Simulation summary

compound & system & functional & remark & initial-state O 1s core-level binding energy shift relative to the O average in the defect-free film [eV] & initial-state chemical shift of the O 1s XPS binding energy from the same atom's defect-free value [eV] \\
\hline
amorphous mixed oxide of indium, gallium and zinc in the atomic proportions 1:2:1 & O atom (bonded to 1 In, 1 Ga and 1 Zn; 3.54 Å from the defect) at interstitial H (charge -1; as H on metal; nearest metals Ga at 1.6 Å, Zn at 2.2 Å, Zn at 2.6 Å, Ga at 3.1 Å and Ga at 3.2 Å) & r2SCAN meta-GGA & not checked against measurements; a learned potential made the glass; usually not the lowest form at this charge; includes a lasting rearrangement of the glass; without the cell's charged background, about 0.2 eV higher per unit of positive charge; with the core hole its sign may differ & -0.04 & 0.11 \\
a-InGaZnO₄ cooled at a rate of 3 × 10¹² K/s & O atom (bonded to 4 In; 3.82 Å from the defect) at an O vacancy holding two H (charge +2; as one H on metal and a hydroxyl; the missing O was bonded to 2 In and 2 Zn; nearest metals In at 2.1 Å, In at 2.1 Å, Zn at 2.2 Å, Zn at 2.5 Å and Ga at 3.4 Å) & r2SCAN meta-GGA & not checked against measurements; a learned potential made the glass; without the cell's charged background, about 0.2 eV higher per unit of positive charge; with the core hole its sign may differ & 0.26 & -0.14 \\